We ran HSEsol on LaZrAs (No. 129) and found that its lowest optical phonon at the zone centre (negative if imaginary) is 89.79 cm⁻¹.